First-principles data

- Cs₂TlSbBr₆ (Fm3̄m), temperature: 300, doping: 18: r²SCAN n-type conductivity effective mass (10¹⁸ cm⁻³, 300 K) 0.21 mₑ, Fermi surface complexity factor at an electron concentration of 10¹⁸ cm⁻³ and 300 K 0.80, maximum n-type power factor along the best axis at 300 K (τ = 10 fs) 1.6 μW/(cm K²), p-type conductivity effective mass (10¹⁸ cm⁻³, 300 K) 0.16 mₑ, complexity factor Nv*K* at 300 K for hole doping of 10¹⁸ cm⁻³ 0.90, maximum p-type power factor along the best axis at 300 K (τ = 10 fs) 1.4 μW/(cm K²)